Rb2Co[B6O7(OH)6]2·4H2O [P-1] | r²SCAN+U | magnetisation μ0M 0.057 T